DFT results

1. CoB (Cmcm), +2.4% uniaxial strain along [100]: PET-OMat-S (machine-learned potential) (remark: without LO-TO splitting) top optical phonon 700 cm-1
2. ordered W<sub>0.5</sub>Mo<sub>0.5</sub> (Cmmm), (100) plane strained biaxially by +2%: PBE (remark: without LO-TO splitting) top optical phonon 215 cm-1
3. Tl2CO (P3m1): SevenNet-l3i5 (machine-learned potential) (remark: without LO-TO splitting) top optical phonon 452 cm-1
4. Ru<sub>4</sub>N (Pm-3m), in the unit cell of Fe<sub>4</sub>N: PBEsol (remark: without LO-TO splitting) top optical phonon 776 cm-1
5. BaFe2TiO6 (R3): rigid-ion Morse (force field) (remark: without LO-TO splitting) top optical phonon 830 cm-1
6. CoSe (P63/mmc): PET-OMat-S (machine-learned potential) (remark: without LO-TO splitting) top optical phonon 224 cm-1
7. 1T-hafnium(IV) selenide: PBE+D3(BJ) (remark: without LO-TO splitting) top optical phonon 219 cm-1
8. LiNa<sub>5</sub>S<sub>6</sub> (Amm2): PET-MAD-S 1.6 (machine-learned potential) (remark: without LO-TO splitting) top optical phonon 470 cm-1
9. Ag<sub>5</sub>As (R32): SevenNet-l3i5 (machine-learned potential) (remark: without LO-TO splitting) top optical phonon 141 cm-1
10. Sn<sub>2</sub>SeH<sub>2</sub> (C2/m): rev-vdW-DF2 (remark: without LO-TO splitting) top optical phonon 1254 cm-1
11. NaHF<sub>2</sub> (sodium acid fluoride) (R-3m), -3.6% uniaxial deformation along [0001], cell otherwise fixed: MACE-MPA-0 (machine-learned potential) (remark: without LO-TO splitting) top optical phonon 1657 cm-1; vs measured: unstrained NaHF2 (R-3m): highest zone-centre phonon 1500 cm⁻¹ (A2u, HF2 asymmetric stretch, broad band, vibrational and neutron spectroscopy)
12. ordered AlTe<sub>0.5</sub>Se<sub>0.5</sub> (R3m): LDA (remark: without LO-TO splitting) top optical phonon 446 cm-1